Ti2RuNiAl2 (space group P-6m2) by DFT-HSE06 (remark: doubtful: it includes the strain energy of another functional's geometry) => formation energy -0.57 eV/atom
Be₄SeTe₃ (space group P4̄m2, No. 115), under 2 GPa pressure by DFT-r2SCAN => lowest optical phonon at the zone centre (negative if imaginary) 80.42 cm⁻¹, mean lattice thermal conductivity at 300 K 48.20 W/(m K), lattice thermal conductivity across the c axis at 300 K 52.89 W/(m K), lattice thermal conductivity along the c axis at 300 K 38.81 W/(m K), mean lattice thermal conductivity at 300 K with a single isotope of each element 71.53 W/(m K)
Br₅IInLaNa₂ (space group P1, No. 1) by DFT (LDA) => volume 33.0 Å³/atom
AlGaO₁₂Sc₂W₂ (space group P3̄, No. 147) by DFT-r2SCAN => lowest optical phonon at the zone centre (negative if imaginary) 57.76 cm⁻¹, mean electronic relative permittivity 5.035, long-wavelength refractive index (mean over directions) 2.244, birefringence (extraordinary less ordinary index) -0.210
Na2CdZn3AlGaS8 (space group P1) by DFT-r2SCAN => transverse speed of sound in a polycrystal 2.484 km/s, elastic Debye temperature 296.4 K
Co₄Ge₃SiY₄ (space group I4mm, No. 107) by DFT-PBEsol => formation energy -0.74 eV/atom
GdGe₂InPt (space group I4̄m2, No. 119) by MS-PBEl => density of states within about 0.2 eV of the Fermi level 0.489 states/eV per atom, spin polarisation near the Fermi level -2.79 %, largest spin moment on one atom 6.870 μB
Ba₂Nb₂O₇ (space group C2/m, No. 12), -3% axial strain in the [010] direction by MACE-MPA-0 (machine-learned potential) => energy relative to the unstrained cell 1.901 meV/atom, uniaxial stress, positive in tension -0.883 GPa
ZnLaNi2As2 (space group P-3m1) by DFT-r2SCAN => formation energy -0.73 eV/atom
BTaO4 (space group F-43m) by DFT (LDA) => Poisson's ratio (Hill average) 0.381, longitudinal speed of sound in a polycrystal 7.013 km/s, transverse speed of sound in a polycrystal 3.078 km/s, elastic Debye temperature 395.4 K
GdCuO2 (space group P63/mmc), at 4.5 GPa by DFT-PBEsol => lattice constant a 3.537 Å, lattice constant c 11.19 Å, density 6.926 g/cm³, mean distance to the nearest neighbour 1.906 Å, shortest distance from Cu to its first shell of neighbours 1.780 Å, longest distance from Cu to its first shell of neighbours 1.780 Å
AuIn₂Pd (space group P3̄m1, No. 164) by DFT-r2SCAN => lowest optical phonon at the zone centre (negative if imaginary) 88.55 cm⁻¹